Calculated properties

Task: estimate the HSE06 on r²SCAN+rVV10 geometries result for Sc-doped wurtzite GaN with Sc on 8.33% of cation sites ((0001) film at +3% biaxial strain, one quasi-random Ga44Sc4N48 cell, lowest unconstrained path found for polarization reversal in 48 formula units).
Answer: calculated energy band gap (at the transition state) 2.82 eV

Q: What does HSE06 on r²SCAN+rVV10 geometries give for La,Al-codoped t-Hf₀.₅Zr₀.₅O₂ (P42/nmc) with 3.12% La and 3.12% Al on the cation sublattice and 1.56% of O sites vacant for charge compensation (stress-free, one quasi-random Hf15Zr15LaAlO63 cell) (remark: not checked against measurements; the tetragonal cell is distorted, and is tetragonal only on average)?
A: The calculated energy band gap (counting any defect levels) is 5.66 eV.

Task: estimate the HSE06 on r²SCAN+rVV10 geometries result for cerium-doped HfO₂ in the polar Pca2_1 phase, Ce on 6.25% of cation sites ((001) film at 0% biaxial strain, one quasi-random Hf30Ce2O64 cell, uniform polarization reversal with the polar and spacer layers swapping roles).
Answer: calculated energy band gap (at the transition state) 4.24 eV

Q: What does HSE06 on r²SCAN+rVV10 geometries give for Al-doped polar orthorhombic HfO₂ (Pca2₁) with Al on 6.25% of cation sites, compensating vacancies on 1.56% of O sites, and the dopants filling adjacent cation planes normal to b in turn (stress-free, Hf30Al2O63 cell, uniform polarization reversal with the polar and spacer layers swapping roles) (remark: another path to the same state is lower)?
A: The calculated energy band gap (at the transition state) is 5.65 eV.